Computed values

compound & symmetry & system & theory & result \\
\hline
ordered ZnSn₀.₅Ge₀.₅N₂ & Pc & -1.5% biaxial strain in the (010) plane & DFT-PBE & mean atomic volume 12.6 Å³ per atom \\
Nb2AsP & Imm2 & - & PET-MAD-S 1.6 (machine-learned potential) & lowest optical phonon frequency at Γ (imaginary shown as negative) 158.1 cm⁻¹ \\